First-principles data

LAK on r2SCAN geometries gives an O atom (of a hydroxyl; neighbours In at 2.11 Å (which has 5 O), Zn at 2.17 Å (4 O), Zn at 2.19 Å (4 O); H at 0.973 Å; 0.97 Å from the defect) at interstitial H (charge +1; as a hydroxyl; nearest metals In at 2.6 Å, Zn at 2.7 Å, Zn at 2.7 Å, Zn at 2.7 Å and Ga at 3.3 Å) in amorphous InGaZnO4 of low density (5.24 g/cm³) (remark: such values missed their lab check; a learned potential made the glass) a NQCC C_Q for ¹⁷O of -5.98 MHz and a quadrupolar asymmetry parameter ηQ of 0.56.